α-cristobalite SiO2(101) surface with 4.9 single silanol groups per nm², band of the O-H stretch of weakly hydrogen-bonded OH bonded to Si (the higher in wavenumber of 2 such; 2 modes per cell) at the reacting site before the step Sn-O-H* + HfCl4 → Sn-O-HfCl3* + HCl (earlier: SnCl4 binds at O-H and loses Cl as HCl, then H2O replaces the grafted group's Cl with OH, releasing HCl (three times)), cell covering 1.6 square nanometres
functional: rev-vdW-DF2
remark: not checked against measurements
infrared intensity (per cell, field normal to the surface): 17 km/mol